compound & system & functional & remark & result \\
\hline
clean (110) surface of RuO$_2$ & H2 adsorbed, 1.18 nm² of surface per supercell & r²SCAN+rVV10 & r2SCAN+rVV10's magnetism here may be an artefact & molecular ΔE$_{ads}$ (negative for binding) -0.49 eV \\
one Ru atom filling a monovacancy 3.8 Å beneath the Ir(100) surface & - & rev-vdW-DF2 & this method missed its lab check on pure metals; the real surface reconstructs, unlike this one & ΔE$_{sub}$ (Ru from Ru(s), Ir to Ir(s)) -0.11 eV \\